Simulation summary

compound	system	theory	remark	result
H-covered Si(110) surface	band of the Si-H stretch of SiH bonded to Ge and two Si (one mode per cell) at the reacting site after the step H* + H* → H2(g) (at two bonded surface atoms (Ge-H and Ge-H)), 1.3 nm² supercell	r2SCAN+rVV10	not checked against measurements; this method's intensities are noisy on Si and Ge, and weak ones by twofold or more; the product may have lower forms	IR intensity per cell with the field normal to the surface 11 km/mol
α-cristobalite SiO2(101) slab bearing 4.9 single silanols (≡Si-OH) per square nanometer of surface	band of the O-H stretch of weakly hydrogen-bonded OH bonded to Hf and Si (one mode per cell) at the reacting site after the step Hf-O-H* + HfCl4 → Hf-O-HfCl3* + HCl (earlier: HfCl4 binds at O-H and loses Cl as HCl, then H2O replaces the grafted group's Cl with OH, releasing HCl (three times)), 1.6 nm² supercell	DFT-PBEsol	not checked against measurements; the product may have lower forms; rough, from few k-points	IR intensity per cell summed over both in-plane directions 380 km/mol